Simulation summary

hexagonal Ni$_6$CSn$_2$ (space group P-62m, No. 189)
functional: r²SCAN
density of states at the Fermi level: 0.319 states/eV per atom

Pt4SiGe3 (space group R3)
functional: GGA-PBEsol
density of states at the Fermi level: 0.239 states/eV per atom

orthorhombic VW (space group Cmmm, No. 65), +1% biaxial strain in the (001) plane
functional: GGA-PBE
density of states at the Fermi level: 0.888 states/eV per atom
average Fermi velocity: 5.012 10⁵ m/s
average in-plane stress (tensile positive): 3.662 GPa

tetragonal TiMoN$_2$ (space group P4/mmm, No. 123)
functional: RPBE
density of states at the Fermi level: 0.601 states/eV per atom
average Fermi velocity: 5.209 10⁵ m/s

WC-type VN
functional: r²SCAN
density of states at the Fermi level: 0.090 states/eV per atom

rhombohedral Tl$_2$CS (space group R-3m, No. 166), on the lattice of In2CS
functional: RPBE
density of states at the Fermi level: 0.446 states/eV per atom
average Fermi velocity: 7.086 10⁵ m/s

monoclinic PtIr$_3$GeSi$_3$ (space group Pm, No. 6)
functional: GGA-PBE
density of states at the Fermi level: 0.239 states/eV per atom

ThCr2Si2-type BaCo2As2 (space group I4/mmm)
functional: r²SCAN
density of states at the Fermi level: 0.549 states/eV per atom
degree of spin polarisation around E$_F$: 36.24 %
maximum local spin moment: 0.660 Bohr magnetons

Si2CGe (space group R3m)
functional: GGA-PBEsol
density of states at the Fermi level: 0.223 states/eV per atom
average Fermi velocity: 8.056 10⁵ m/s

TiNb (space group Cmmm)
functional: GGA-PBE
density of states at the Fermi level: 1.755 states/eV per atom
average Fermi velocity: 3.464 10⁵ m/s
Voigt–Reuss–Hill shear modulus: 36.35 GPa
modulus of elasticity (Hill average): 100.2 GPa
total-energy difference E − E_Pmmn: -58.97 meV per atom
Hill-averaged Poisson ratio: 0.379
observed: Ti0.5Nb0.5 (alloy, β, Im-3m): Young's modulus 85 GPa (polycrystal, annealed 800 °C, water quenched)

Ta2MoGa (space group Fm-3m)
functional: LDA
remark: doubtful
density of states at the Fermi level: 1.352 states/eV per atom

tetragonal TiCo (space group P4/nmm, No. 129)
functional: vdW-DF2
density of states at the Fermi level: 1.061 states/eV per atom
average Fermi velocity: 2.131 10⁵ m/s
degree of spin polarisation around E$_F$: -18.71 %
maximum local spin moment: 1.007 Bohr magnetons

monoclinic SnPtTe$_4$ (space group C2/m, No. 12)
functional: r2SCAN+rVV10
density of states at the Fermi level: 0.380 states/eV per atom

monoclinic ordered NiP$_{0.5}$As$_{0.5}$ (space group C2/m, No. 12), at 4 GPa
functional: GGA-PBE
density of states at the Fermi level: 0.425 states/eV per atom

tetragonal Ba$_2$TiNbO$_6$ (space group P4/mmm, No. 123)
functional: GGA-PBE
density of states at the Fermi level: 0.222 states/eV per atom

rhombohedral Ta$_2$VC$_2$ (space group R-3m, No. 166)
functional: PW91
density of states at the Fermi level: 0.338 states/eV per atom

Mg6LaPt (space group Amm2), at 1.5 GPa
functional: GGA-PBEsol
remark: doubtful
density of states at the Fermi level: 0.644 states/eV per atom

monoclinic Sn$_2$Ge$_3$C$_3$ (space group Pm, No. 6)
functional: GGA-PBE
density of states at the Fermi level: 0.360 states/eV per atom

triclinic LiZrC$_4$ (space group P-1, No. 2)
functional: GGA-PBEsol
density of states at the Fermi level: 0.163 states/eV per atom

monoclinic AuCuPd (space group P2/m, No. 10), +2.4% shear strain between [100] and [010]
functional: GGA-PBE
density of states at the Fermi level: 0.330 states/eV per atom

B1 AgF
functional: WC+SOC
density of states at the Fermi level: 0.260 states/eV per atom
average Fermi velocity: 1.385 10⁵ m/s

hexagonal SrAg$_5$ (space group P6/mmm, No. 191)
functional: RPBE
density of states at the Fermi level: 0.425 states/eV per atom

monoclinic ordered Zr$_{0.5}$Ti$_{0.5}$H$_2$ (space group C2/m, No. 12), -2% biaxial strain in the (001) plane
functional: GGA-PBEsol
density of states at the Fermi level: 0.293 states/eV per atom
ΔE vs. the undeformed cell: 3.200 meV per atom
average in-plane stress (tensile positive): -2.922 GPa

tetragonal CdGeSe$_2$ (space group I4/mcm, No. 140)
functional: r2SCAN+rVV10
density of states at the Fermi level: 0.414 states/eV per atom